First-principles data

| compound | symmetry | case | method | remark | formation energy [eV per atom] | experiment |
|---|---|---|---|---|---|---|
| cubic PbZrO3 | Pm-3m | - | AM05 | doubtful: it includes the strain energy of another functional's geometry | -2.50 | - |
| LaY₄As₅ | R3̄m | - | SevenNet-0 (machine-learned potential) | - | -1.55 | - |
| Pb₂BiTaS₆ | C2/m | - | LAK | doubtful: it includes the strain energy of another functional's geometry | -0.74 | - |
| SnCd₃S₄ | Cmmm | - | SevenNet-l3i5 (machine-learned potential) | - | -0.47 | - |
| CdSc₂O₄ | Fd3̄m | - | r2SCAN | doubtful: it includes the strain energy of another functional's geometry | -3.14 | - |
| AlGa₂P₂As | I4̄m2 | - | PBE | - | -0.48 | - |
| Ta2Nb2VMoN6 | P-6 | - | SevenNet-0 (machine-learned potential) | - | -0.74 | - |
| Al2TeSe | R3m | - | PET-OMat-S+D3(BJ) (machine-learned potential) | - | -0.44 | - |
| Pb2STe | P4/mmm | - | LAK | doubtful: it includes the strain energy of another functional's geometry | -0.48 | - |
| In₆Se₅S | Cm | - | PET-OMat-S+D3(BJ) (machine-learned potential) | - | -0.51 | - |
| CdZn₂Te₃ | P6₃mc | - | MACE-MPA-0 (machine-learned potential) | - | -0.48 | - |
| GeSb₂Se₄ | I4̄m2 | - | WC | - | -0.17 | - |
| Hf₂ZrSiO₈ | I4̄m2 | - | PBE | - | -3.18 | - |
| Ta₂NbP₃ | P6̄m2 | - | LDA | doubtful: it includes the strain energy of another functional's geometry | -1.04 | - |
| CoNiGeSi | Pmn2₁ | - | SevenNet-0 (machine-learned potential) | - | -0.42 | - |
| Sc₃TiN₄ | Pm3̄m | - | PET-MAD-S 1.6 (machine-learned potential) | - | -2.15 | - |
| iron ditelluride | P6₃/mmc | - | rev-vdW-DF2 | - | -0.04 | FeTe2 (ε, Pnnm): formation enthalpy -17.3 kcal/mol (298 K) |
| ordered Ta₀.₅Nb₀.₅W | C2/m | - | PBEsol | - | -0.06 | - |
| ZrSiC₂ | P3m1 | ordering with P3m1 symmetry, 12% of pairs unlike | PBE | doubtful: it includes the strain energy of another functional's geometry | -0.10 | - |
| lithium aluminum ditelluride | Amm2 | - | LDA | - | -0.50 | - |
| ordered AlP₀.₅As₀.₅ | P3m1 | - | PBEsol | - | -0.50 | - |
| Si₃As₄ | Fd3̄m | - | MACE-MPA-0 (machine-learned potential) | - | 0.11 | - |
| CdCoO₂ | P4/mmm | - | rev-vdW-DF2 | - | -0.90 | - |
| HfTiC2 | Pmmn | - | SCAN | doubtful: it includes the strain energy of another functional's geometry | -1.03 | - |
| TaMnPb₂Si₂ | C2/m | - | PBEsol | - | 0.31 | - |
| CrSeO₅ | P4/n | - | PBE+U | - | -1.36 | - |
| ordered Sn₀.₅Ge₀.₂₅Si₀.₂₅ | P3m1 | - | PBEsol | - | 0.09 | - |
| Ga₂Al₂GeO₈ | C2/m | - | MACE-MPA-0+D3(BJ) (machine-learned potential) | - | -2.47 | - |
| TaReS₃Se | P3m1 | - | PBE+D3(BJ) | - | -0.71 | - |
| Na2CrO2 | Immm | - | PBE | - | -1.40 | - |
| Cd₃Cu₅ | Pmm2 | - | PET-MAD-S 1.6 (machine-learned potential) | - | 0.13 | - |
| ordered ZrS₀.₅Se₁.₅ | P3̄m1 | ordering with P3̄m1 symmetry, 12% of pairs unlike | optB88-vdW | doubtful: it includes the strain energy of another functional's geometry | -1.54 | - |